DFT results

We ran r²SCAN+rVV10 on a SnS-type SnGeSSe monolayer with Ge and S on top and Sn and Se on the bottom (uniform polarization reversal at fixed lattice, s is the path length over all atoms) (remark: not checked against measurements) and found that its metal-atom polar displacement along the armchair axis (s = 0.2 Å) is 0.50 Å, its metal-atom polar displacement along the armchair axis (s = 0.48 Å) is 0.31 Å, its metal-atom polar displacement along the armchair axis (s = 0.72 Å) is 0.16 Å, its metal-atom polar displacement along the armchair axis (s = 0.93 Å) is 0.05 Å, its metal-atom polar displacement along the armchair axis (s = 1.16 Å) is -0.11 Å and its metal-atom polar displacement along the armchair axis (s = 1.37 Å) is -0.27 Å.